binary-encounter-Bethe (BEB) theory on G0W0 levels//ωB97X-D3(BJ) gives gaseous LaCp2H (name: bis(cyclopentadienyl)hydridolanthanum) (remark: not checked against measurements) a rate coefficient for ionization by electron impact (Maxwell–Boltzmann distribution, k_BT_e = 2 eV) of 2e-15 m³/s, a rate coefficient for ionization by electron impact (Maxwell–Boltzmann distribution, k_BT_e = 3 eV) of 1.2e-14 m³/s, a rate coefficient for ionization by electron impact (Maxwell–Boltzmann distribution, k_BT_e = 5 eV) of 5.9e-14 m³/s and a rate coefficient for ionization by electron impact (Maxwell–Boltzmann distribution, k_BT_e = 10 eV) of 2.5e-13 m³/s.
ωB97X-D3(BJ) predicts that the gas-phase insertion Pt(CH3)2(cod) + SiHCl → Pt(SiHClCH3)(CH3)(cod) (cod: 1,5-cyclooctadiene) has a length of the first reactant's platinum–carbon bond undergoing reaction of 2.06 Å, a Pt-C Mayer BO (reacting bond, reactant 1) of 0.93 and a Hirshfeld charge of Pt in the first reactant of 0.36 e.
r²SCAN predicts that the complex formed by calcium incorporated on the zirconium sublattice and nitrogen incorporated on the oxygen sublattice in monoclinic zirconium(IV) oxide (P21/c) (lowest formation energy configuration for each q) (remark: not checked against measurements) has a (+/2+) CTL above the VBM of 0.93 eV, a pressure coefficient of the (+2/+1) charge transition level with respect to the valence band edge of -25 meV/GPa and a rate of change with pressure of EC − ET for the (+2/+1) level of 25 meV/GPa.
r²SCAN predicts that Mn substituting for Ni at the coincidence interface of NiAl(110) with Si-terminated 3C-SiC(111) (one solute atom per 1.16 nm², matched at 10:14 surface cells, rotated by 10.9°, SiC strained by 1.4% and -0.6%) (remark: this method missed its lab check; an idealized interface, with no sites tried inside the SiC; may not be fully relaxed) has a Rice-Wang ΔW_sep per solute, solute retained on the cleaved NiAl surface (< 0 embrittling) of 0.41 eV and a change in work of separation per unit area, solute on the NiAl fracture surface of 0.06 J/m^2.